Calculated properties

formula & space group & system & method & remark & result \\
\hline
ordered In$_{0.5}$Al$_{0.5}$P$_{0.5}$Sb$_{0.5}$ & R3m, #160 & neutral Sb$_{P}$, calculated in a cell of 28 atoms & PBE & - & average outward breathing displacement of the defect's nearest neighbours 0.308 Å; max. displacement of host atoms 0.319 Å \\
CuPt-ordered Ga$_{0.5}$Al$_{0.5}$As & - & Mg$_{Al}$, 1 of 7 replaced & PET-OMAD-S (machine-learned potential) & - & substitution energy 0.49 eV \\
SbGaSe$_2$Te & Cm, #8 & 2D sheet, layer number N = 1 & PET-OMAD-S (machine-learned potential) & doubtful: it includes the strain energy of another functional's geometry & formation energy per atom -0.28 eV atom⁻¹ \\
TiPdGe & P31m, #157 & neutral Pd$_{Ge}$ (next to 6 Pd and 3 Ti), 27-atom supercell, elemental reference states & PBE & doubtful: it includes the strain energy of another functional's geometry & E$_f$ 1.35 eV \\
AlP & - & film with its surfaces parallel to the (110) planes, ~10 Å thick & PBE & - & calculated E$_g$ (direct) 1.308 eV \\
B11 TiAg & P4/nmm, #129 & (100) surface, 8.6 Å thick film & RPBE & - & calculated E$_{gap}$ 0.00 eV \\
CaBi$_2$ & Cmcm, #63 & (001) surface, 6.8 Å thick film & AM05 & - & work function Φ 3.63 eV \\
GaBN$_2$ & R3m, #160 & (11$\bar{2}$0) surface, 4.3 Å thick film & HSE06@PBE & - & IP 5.90 eV \\
calcite CaCO3 & R-3c & neutral C vacancy, 30-atom cell & PBEsol & - & calculated width of the largest electronic gap close to E$_F$ 3.000 eV; calculated E$_{LUMO}$ − E$_{HOMO}$ 3.000 eV \\
In2GaAlN4 & I-4 & - & PBE & - & calculated E$_{gap}$ 0.87 eV \\
Tl$_2$VCS & P$\bar{6}$m2, #187 & (11$\bar{2}$0) surface, 6.8 Å thick film & LDA & - & E$_{surf}$ 0.43 J m-2 \\
TaW & P2/m & (100) surface, 3.8 Å film & PBE & - & density of electronic states g(E) within roughly 0.2 eV on either side of the Fermi level 1.071 states/eV per atom \\
ordered Sc$_{0.5}$Ga$_{0.5}$N & P3m1, #156 & (11$\bar{2}$0) surface, 8.4 Å thick film & HSE03 & - & IP 4.80 eV \\
Zr2TaC2N & I4/mmm & neutral H interstitial, 30-atom cell & AM05 & - & density of electronic states g(E) within roughly 0.4 eV on either side of the Fermi level 0.268 states/eV per atom \\
zincblende CdS & - & Mg$_{Cd}$, 1 of 16 replaced & PBEsol & - & lattice parameter a 5.821 Å; mean distance between the dopant and its 4 nearest neighbours 2.451 Å; relative change in mean atomic volume -0.608 % \\
Pd & - & film with its surfaces parallel to the (10$\bar{1}$0) planes, thickness ~9 Å, Cu replacing the outermost Pd atoms & PBEsol & - & calculated E$_{gap}$ 0.00 eV \\